MACE-MPA-0+D3(BJ) (machine-learned potential) run on K4CuP2S8 in P-1 finished: bulk modulus B = 18 GPa
N12 run on rhombohedral CaHPZn in #166 finished: calculated Eg = 0.73 eV
r²SCAN run on orthorhombic CMo3 in #71 finished: formation enthalpy = 0.01 eV per atom
PBEsol run on Ba2LaRuO6 in R-3, +1.5% biaxial strain in the (0001) plane (remark: not the ground state) finished: net magnetic moment μ = 0.30 Bohr magnetons per atom
PET-OMat-S (machine-learned potential) run on rhombohedral CdS5Zn4 in #160 finished: bulk modulus B = 65 GPa
r²SCAN run on B4AsP3 in P63mc finished: hole effective mass (harmonic mean over directions) = 0.327 m_e, highest Gamma-point phonon wavenumber of the calculated cell = 798.5 1/cm, alloy formation enthalpy from the P63mc parent compounds BP and BAs = 6.823 meV/atom
PET-OMat-S (machine-learned potential) run on orthorhombic PrPt2ScZn in #22 finished: V/N = 20.9 Å^3/atom
HSE06 run on tetragonal FeZr2 finished: average DOS within approximately ±0.4 eV of the Fermi level = 0.681 states/eV per atom, highest Gamma-point phonon wavenumber of the calculated cell = 268.1 1/cm
PBEsol run on monoclinic O16Sc5Sr4Y3 in #6 finished: V/N = 13.0 Å^3/atom
PBEsol run on RbTaO3 in Pm-3m finished: bulk modulus B = 202 GPa
MACE-MPA-0 (machine-learned potential) run on AuGeAs2 in C2/m, +3% biaxial strain in the (100) plane finished: total energy per atom referenced to zero strain = 14.55 meV/atom, mean in-plane normal stress in the tension-positive convention = 3.437 GPa
HSE06 run on In5AlP2As4 in R3 finished: V/N = 26.5 Å^3/atom
mTASK run on LiNbO3-type ZnTiO3 in R3c, -4.5% uniaxial strain along [0001] finished: calculated Eg = 3.92 eV; vs experiment: unstrained ZnTiO3 (R-3): band gap = 3.06 eV
rMS-RPBEl run on chalcopyrite AgInTe2, P = 1 GPa finished: calculated Eg = 0.25 eV; vs experiment: AgInTe2 (I-42d) at ambient pressure: band gap = 1.0 eV
HISS run on rhombohedral AlGa4P3Sb2 in #160 finished: V/N = 23.2 Å^3/atom
r²SCAN run on Cd4SnTe5 in I4/mmm finished: V/N = 28.8 Å^3/atom
HSE06 run on rhombohedral Ba2SSe in #160 finished: mass per unit volume = 4.640 g/cm³, mean NN distance = 3.228 Å, unit-cell parameter a = 4.506 Å, c = 23.55 Å, average of the 6 shortest interatomic distances from the Ba site = 3.259 Å
PBEsol run on trigonal F6HgInRb in #149 finished: bulk modulus B = 26 GPa
CHGNet 0.3.0 (machine-learned potential) run on tetragonal HfOSc2V in #123 (remark: not the ground state) finished: elastic stiffness constant C44 = 38.02 GPa, Poisson's ratio νH in the Hill approximation = 0.370, speed of sound (longitudinal, polycrystalline) = 5.219 km s⁻¹, speed of sound (shear waves, polycrystal) = 2.368 km s⁻¹, Debye temperature (elastic) = 304.8 K
Stillinger-Weber (force field) run on rhombohedral CdSSeZn in #160 finished: V/N = 23.6 Å^3/atom
CAM-B3LYP run on BaZn2MgSi2O8 in P-3 (remark: without LO-TO splitting) finished: highest phonon wavenumber at q = 0 (without LO–TO splitting) = 974 1/cm
SCAN+rVV10 run on tetragonal BrClNa2 in #123 finished: calculated Eg = 5.46 eV
WC run on cubic CuHf2Ru in #225, uniaxial [110] strain of +1.6%, laterally clamped finished: average DOS within approximately ±0.2 eV of the Fermi level = 0.759 states/eV per atom, mean Fermi speed = 3.693 10⁵ m/s
MS0 run on cubic Cd2Ge in #225 finished: V/N = 22.8 Å^3/atom
PET-OMat-S (machine-learned potential) run on hexagonal CGeW2 in #194 finished: V/N = 13.6 Å^3/atom
PBEsol+DMFT run on rhombohedral InLaNi2 in #166 finished: largest persistent d-electron local moment in the paramagnet = 0.070 μB, maximum short-time (τ = 0) d-shell moment = 0.990 μB, quasiparticle mass enhancement = 1.258
r²SCAN run on cubic AlIrMnTa in #216, +0.75% [111] uniaxial strain finished: V/N = 14.1 Å^3/atom
LDA run on HfPtCuIn in F-43m finished: frequency of the lowest Γ-point optical mode (negative values denote imaginary frequencies) = 98.10 1/cm
HSE06 run on tetragonal Mn2P in #129 (remark: not the ground state; doubtful) finished: elastic stiffness constant C44 = 44.89 GPa, Poisson's ratio νH in the Hill approximation = 0.220
HSEsol run on tetragonal SiTiZn2 in #123, under biaxial strain of +2% in the (001) plane finished: V/N = 14.2 Å^3/atom
LDA run on Ti3Rh in Pm-3m finished: formation enthalpy = -0.28 eV per atom
SevenNet-0 (machine-learned potential) run on hexagonal AlNi2Ti in #194 (remark: without LO-TO splitting) finished: highest phonon wavenumber at q = 0 (without LO–TO splitting) = 325 1/cm